DFT results

formula  space group  functional  result
cubic perovskite strontium nickelate  -  PBEsol  average DOS within approximately ±0.4 eV of the Fermi level 1.027 states/eV per atom; largest on-site spin moment 0.499 Bohr magnetons
Ti₃Te  P6₃/mmc, no. 194  r2SCAN+rVV10  theoretical E_gap 0.00 eV